{"compound": "Rh₂WMg", "space_group": "P4/mmm", "method": "r2SCAN", "mean atomic volume [A^3/atom]": 14.7}